DFT results

r²SCAN run on Sc4GeN2S (space group P-6m2) finished: colour CIELAB (L*) = 73, colour CIELAB (a*) = -1, colour CIELAB (b*) = 5, colour CIELAB (C*) = 5
r²SCAN run on AlZnAu4Sc2 (space group R-3m) finished: colour CIELAB (L*) = 79, colour CIELAB (a*) = 5, colour CIELAB (b*) = 17, colour CIELAB (C*) = 17